Computed values

DFT-LDA predicts that a sheet of WSSe [R3m] (2 layers) (remark: doubtful) has an ionization potential of 4.6 eV.